Relaxed structures from a DFT study of the etch step XeF2(g) → F (on 1 Zn) + XeF (on 1 S) (XeF2 breaking its Xe-F bond) on bare zinc-blende ZnS(110)

They can include metastable forms and reference structures, such as a clean host or a free molecule. Learned potentials proposed many of the starting structures, and made any amorphous part.

A slab (30 S and 30 Zn atoms), relaxed in r2SCAN+rVV10 with the first 24 atoms held:
60
Lattice="11.3905 0 0 0 10.7391 0 0 0 27.5" pbc="T T F"
S 1.898 3.935 6
S 5.695 3.935 6.001
S 9.492 3.935 6
S 1.898 9.304 6
S 5.695 9.304 6.001
S 9.492 9.304 6
Zn 0 5.002 6.55
Zn 3.797 5.002 6.551
Zn 7.594 5.002 6.551
Zn 0 10.372 6.551
Zn 3.797 10.372 6.551
Zn 7.594 10.372 6.551
S 0 1.351 8.039
S 3.797 1.351 8.039
S 7.594 1.351 8.039
Zn 1.899 2.705 7.959
Zn 5.695 2.704 7.959
Zn 9.492 2.705 7.959
S 0 6.721 8.039
S 3.797 6.72 8.039
S 7.594 6.72 8.039
Zn 1.899 8.074 7.959
Zn 5.695 8.073 7.959
Zn 9.492 8.074 7.959
S 1.898 4.003 9.932
S 5.695 4.003 9.932
S 9.492 4.003 9.931
Zn 0.001 5.367 9.931
Zn 3.797 5.367 9.932
Zn 7.593 5.367 9.932
S 1.898 9.373 9.932
S 5.695 9.372 9.932
S 9.492 9.372 9.932
Zn 0 10.736 9.932
Zn 3.797 10.736 9.932
Zn 7.593 10.736 9.932
S -0.001 1.351 11.824
S 3.797 1.351 11.824
S 7.594 1.351 11.824
S 0 6.72 11.824
S 3.796 6.72 11.825
S 7.594 6.721 11.825
Zn 1.898 2.703 11.905
Zn 5.695 2.704 11.905
Zn 9.492 2.704 11.904
Zn 1.898 8.073 11.905
Zn 5.695 8.073 11.905
Zn 9.492 8.074 11.904
Zn 0 5.002 13.311
Zn 3.797 5.001 13.311
Zn 7.594 5.002 13.311
Zn 0 10.371 13.31
Zn 3.797 10.371 13.31
Zn 7.594 10.371 13.311
S 1.898 3.935 13.862
S 5.695 3.935 13.863
S 9.492 3.935 13.862
S 1.899 9.305 13.862
S 5.695 9.305 13.862
S 9.492 9.305 13.862

A slab (2 F, 30 S, 1 Xe and 30 Zn atoms), relaxed in r2SCAN+rVV10 with the first 24 atoms held:
63
Lattice="11.3905 0 0 0 10.7391 0 0 0 27.5" pbc="T T F"
S 1.898 3.935 6
S 5.695 3.935 6.001
S 9.492 3.935 6
S 1.898 9.304 6
S 5.695 9.304 6.001
S 9.492 9.304 6
Zn 0 5.002 6.55
Zn 3.797 5.002 6.551
Zn 7.594 5.002 6.551
Zn 0 10.372 6.551
Zn 3.797 10.372 6.551
Zn 7.594 10.372 6.551
S 0 1.351 8.039
S 3.797 1.351 8.039
S 7.594 1.351 8.039
Zn 1.899 2.705 7.959
Zn 5.695 2.704 7.959
Zn 9.492 2.705 7.959
S 0 6.721 8.039
S 3.797 6.72 8.039
S 7.594 6.72 8.039
Zn 1.899 8.074 7.959
Zn 5.695 8.073 7.959
Zn 9.492 8.074 7.959
S 1.897 4.003 9.934
S 5.697 4.006 9.931
S 9.493 4.004 9.934
Zn 0.002 5.368 9.931
Zn 3.795 5.367 9.93
Zn 7.595 5.369 9.932
S 1.896 9.37 9.93
S 5.696 9.372 9.931
S 9.493 9.373 9.933
Zn 0.002 10.738 9.934
Zn 3.794 10.73 9.933
Zn 7.593 10.736 9.931
S 0.002 1.348 11.831
S 3.794 1.341 11.808
S 7.593 1.352 11.826
S 0.006 6.723 11.823
S 3.797 6.722 11.823
S 7.589 6.729 11.822
Zn 1.909 2.695 11.905
Zn 5.679 2.69 11.888
Zn 9.495 2.699 11.902
Zn 1.908 8.089 11.911
Zn 5.683 8.087 11.91
Zn 9.497 8.07 11.902
Zn 0.002 5.004 13.304
Zn 3.784 5.002 13.3
Zn 7.602 5.008 13.297
Zn 0.012 10.364 13.317
Zn 7.601 10.355 13.293
Zn 3.789 10.496 13.469
S 5.694 3.942 13.847
S 1.895 3.932 13.867
S 9.492 3.936 13.862
S 1.903 9.298 13.866
S 5.698 9.313 13.864
S 9.497 9.302 13.862
F 3.82 1.131 15.082
Xe 5.178 1.356 16.618
F 6.438 1.567 18.12

A slab (2 F, 30 S, 1 Xe and 30 Zn atoms), relaxed in r2SCAN+rVV10 with the first 24 atoms held:
63
Lattice="11.3905 0 0 0 10.7391 0 0 0 27.5" pbc="T T F"
S 1.898 3.935 6
S 5.695 3.935 6.001
S 9.492 3.935 6
S 1.898 9.304 6
S 5.695 9.304 6.001
S 9.492 9.304 6
Zn 0 5.002 6.55
Zn 3.797 5.002 6.551
Zn 7.594 5.002 6.551
Zn 0 10.372 6.551
Zn 3.797 10.372 6.551
Zn 7.594 10.372 6.551
S 0 1.351 8.039
S 3.797 1.351 8.039
S 7.594 1.351 8.039
Zn 1.899 2.705 7.959
Zn 5.695 2.704 7.959
Zn 9.492 2.705 7.959
S 0 6.721 8.039
S 3.797 6.72 8.039
S 7.594 6.72 8.039
Zn 1.899 8.074 7.959
Zn 5.695 8.073 7.959
Zn 9.492 8.074 7.959
S 1.896 4.006 9.931
S 5.696 4.004 9.934
S 9.492 4.004 9.933
Zn -0.001 5.37 9.932
Zn 3.798 5.367 9.931
Zn 7.592 5.368 9.932
S 1.898 9.371 9.932
S 5.698 9.369 9.93
S 9.492 9.373 9.933
Zn 0.001 10.736 9.931
Zn 3.799 10.728 9.93
Zn 7.592 10.737 9.934
S 3.8 1.343 11.802
S 7.591 1.348 11.831
S 0.001 1.352 11.826
S 0.005 6.728 11.824
S 3.796 6.72 11.826
S 7.588 6.723 11.823
Zn 1.914 2.69 11.89
Zn 5.686 2.695 11.904
Zn 9.489 2.699 11.901
Zn 1.911 8.087 11.912
Zn 5.685 8.087 11.912
Zn 9.488 8.07 11.903
Zn 3.808 4.999 13.302
Zn 7.591 5.005 13.304
Zn 11.383 5.006 13.297
Zn 7.582 10.364 13.317
Zn 11.384 10.356 13.293
Zn 3.805 10.497 13.461
S 1.898 3.938 13.851
S 5.699 3.931 13.867
S 9.491 3.937 13.86
S 1.897 9.316 13.865
S 5.689 9.299 13.866
S 9.488 9.302 13.863
F 3.78 1.161 15.05
Xe 2.5 1.349 16.654
F 1.317 1.523 18.222
